TiSi2 [Fddd], free-standing 1.7 nm thick (001) film, with a the shortest axis and c the longest, 8 atomic layers, with 5.1 O atoms/nm² adsorbed in an ordered layer on the top face, 300 K, current along [1-10]
functional: PBEsol on rescaled r2SCAN geometries
remark: not checked against measurements
ballistic conductance divided by width (Gb/W): 9.63 G₀/nm
ballistic electrical conductance divided by cross-section area: 0.439 ×10¹⁵ S/m²
conductance per unit cross section relative to bulk in the ballistic limit: 0.704
bulk-normalized conductivity (CRTA, same τ as bulk): 0.443
ballistic conductance relative to the clean film along the same crystal direction: 0.941

OH adsorbed at the a-HfO2 surface with an F density of 6.7 per nm², molecular adsorption, coverage 0.84 nm⁻²
functional: HSE06-D3//r2SCAN+rVV10
remark: not checked against measurements; one small patch, and a learned potential made the glass; the surface is metastable, as it has a lower form; a bond of the surface opens
E_slab+ads − E_slab − E_ads,free: -1.58 eV

OH/H-terminated Ge(100)-(2×1) (one of each per dimer, all OH on the same side of the dimer row), surface O atom (bonded to Ge, and to Mo of the adsorbate; level with the adsorbate-free surface's top heavy atom) beside the adsorbed product of the step O-H* + MoO2Cl2 → O-MoO2Cl* + HCl, adsorption density 0.78 nm⁻²
functional: r2SCAN ΔSCF on r2SCAN+rVV10 geometries
remark: its lab check passed, but had no case like this; the product may have lower forms
O 1s BE (vs. E_vac of the adsorbate-free surface, one-point calibration to experiment): 535.66 eV

bare Ir(111), O atom (in CO; bonded to C; one of 2 alike) of reacted CoCp(CO)2 (split into C5H5Co (on Ir) and 2 × CO (on Ir)), coverage 0.98 per nm²
functional: r2SCAN ΔSCF on r2SCAN+rVV10 geometries
remark: its lab check passed, but had no case like this; other products may be lower
BE(O 1s) relative to the Fermi edge with single-line experimental calibration: 532.22 eV